We ran r2SCAN on HSE06 geometries on a B–B defect pair (B_{Si}–B_{Si}) in alpha-quartz silicon(IV) oxide (charge -1, spin 1/2, about C1 symmetry, nucleus: O with 1 B at 1.43 Å and 1 Si at 1.59 Å, 2.4 Å from the atom with the most spin) (remark: in a test radical the isotropic part was over 25% off the all-electron value) and found that its a_iso(¹⁷O) is -5.58 MHz and its ¹⁷O anisotropic HFCC A_aniso (A∥ = A_iso + 2A_aniso) is -7.66 MHz.
When N incorporated on the O sublattice (N_{O}) in α-aluminum(III) oxide (charge +2, spin 1/2, about C1 symmetry, nucleus: O with 4 Al at 1.88 to 2.08 Å, 2.52 Å from the atom with the most spin) is calculated with DD-PBE0 on HSE06 geometries, the a_iso(¹⁷O) is -7.83 MHz, the ¹⁷O anisotropic HFCC A_aniso (A∥ = A_iso + 2A_aniso) is -7.72 MHz, the electric quadrupole interaction constant eQV_zz/h of O-17 is 2.32 MHz and the spin density integrated over the atom's Voronoi cell is 0.043 electrons.
We ran r2SCAN on HSE06 geometries on an O–O defect pair (Oᵢ–Oᵢ) in beta-gallium sesquioxide (charge +1, spin 1/2, about C1 symmetry, nucleus: O with 1 O at 1.31 Å and 2 Ga at 2.03 to 2.08 Å, 1.31 Å from the atom with the most spin) (remark: this charge is never the stable one; in a test radical the isotropic part was over 25% off the all-electron value) and found that its a_iso(¹⁷O) is -57.0 MHz and its ¹⁷O anisotropic HFCC A_aniso (A∥ = A_iso + 2A_aniso) is -68.9 MHz.
When a vacancy–Si defect pair (v_{Hf}–Si_{Hf}) in monoclinic hafnium(IV) oxide (P2₁/c) (charge -3, spin 1/2, about C1 symmetry, nucleus: O with 3 Hf at 2.05 to 2.15 Å, 2.56 Å from the atom with the most spin) is calculated with DD-PBE0 on HSE06 geometries, the a_iso(¹⁷O) is -14.5 MHz, the ¹⁷O anisotropic HFCC A_aniso (A∥ = A_iso + 2A_aniso) is -12.4 MHz, the electric quadrupole interaction constant eQV_zz/h of O-17 is -1.03 MHz and the spin density integrated over the atom's Voronoi cell is 0.071 electrons.